Simulation summary

r²SCAN+rVV10 predicts that triclinic C10H14Br2Ru (P-1, triclinic) has an electrons per atom (filled shells, Ru 4d) of 6.7, a band centre from the valence band top (filled shells, Ru 4d) of -1.58 eV, an electrons per atom (filled shells, C 2p) of 3.2, an electrons per atom (filled shells, H 1s) of 0.6, a band centre from the valence band top (filled shells, H 1s) of -5.46 eV and an electrons per atom (filled shells, Br 4p) of 5.4.

r²SCAN predicts that Cs2AgF8 (C2/m) has an electrons per atom (filled shells, Cs 5p) of 6.0, a band centre from the valence band top (filled shells, Cs 5p) of -4.97 eV, an electrons per atom (filled shells, Ag 4d) of 8.4, a band centre from the valence band top (filled shells, Ag 4d) of -6.20 eV, an electrons per atom (filled shells, F 2p) of 5.5 and a band centre from the valence band top (filled shells, F 2p) of -2.34 eV.

r²SCAN predicts that CaScPt2Zn (I-4m2) has an electrons per atom (filled shells, Sc 3d) of 1.9, a band centre from the Fermi level (filled shells, Sc 3d) of -2.67 eV, an electrons per atom (filled shells, Pt 5d) of 9.2, a band centre from the Fermi level (filled shells, Pt 5d) of -3.48 eV, an electrons per atom (filled shells, Zn 3d) of 10 and a band centre from the Fermi level (filled shells, Zn 3d) of -7.29 eV.

r²SCAN gives tetragonal MoLaPO (P4/nmm, tetragonal) an electrons per atom (filled shells, La 5d) of 1.4, a band centre from the Fermi level (filled shells, La 5d) of -4.14 eV, an electrons per atom (filled shells, La 4f) of 0.2, a band centre from the Fermi level (filled shells, La 4f) of -3.21 eV, an electrons per atom (filled shells, Mo 4d) of 5.3 and a band centre from the Fermi level (filled shells, Mo 4d) of -2.77 eV.